Simulation summary

compound  system  functional  remark  segregation energy from the same defect in bulk RuAl (negative if bound) [eV]
diffusion of the pair of substitutional Cu and a vacancy on Ru sites along the Σ9 (221)[1-10] symmetric tilt grain boundary in CsCl-type RuAl  -  GGA-PBEsol  not checked against measurements  -0.85
diffusion of the interstitial O along the coincidence interface of RuAl(110) with N-terminated TiN(111)  matched at 13:21 surface cells, rotated by 11.3°, TiN strained by 1.7% and -1.2%  RPBE  the same calculation in r2SCAN missed its lab check; an idealized interface; metastable, as the host can rebuild around the defect  -0.64
diffusion of the interstitial C along the coincidence interface of RuAl(110) with Ti(0001)  matched at 10:18 surface cells, rotated by 5.3°, Ti strained by -2.2% and -4.2%  RPBE  the same calculation in r2SCAN missed its lab check; an idealized interface; the defect probably lies lower away from the interface  -1.51